Simulation summary

MACE-MPA-0 (machine-learned potential) run on cubic Ba2AuAs [Fm-3m, no. 225] finished: formation energy = -0.94 eV/atom
HSE run on tetragonal BeZnS2 [P-4m2, no. 115], +3% biaxial strain in the (001) plane, other dimensions held finished: computed smallest direct gap = 4.226 eV
HISS+SOC run on kesterite-type Cu2ZnGeTe4, +1% uniaxial strain along [100] finished: computed band gap = 0.76 eV
PET-OMAD-S+D3(BJ) (machine-learned potential) run on tetragonal XeF2 [I4/mmm, no. 139], at 2 GPa finished: lowest optical phonon at the zone centre (negative if imaginary) = 149.5 cm⁻¹